{"compound": "KRh2SbP", "space_group": "I4mm", "method": "DFT-r2SCAN", "real part of the dielectric function at 633 nm": 10, "imaginary part of the dielectric constant at a wavelength of 633 nm": 8.2}
{"compound": "RuGd2Si2", "space_group": "C2/m", "method": "DFT-r2SCAN", "V/N [Å³/atom]": 20.2}
{"compound": "Ta4Nb5", "space_group": "P-3m1", "method": "DFT-r2SCAN", "calculated energy gap [eV]": 0.00}
{"compound": "PaCe5N6", "space_group": "C2/m", "method": "DFT-HSE06", "calculated energy gap [eV]": 0.00}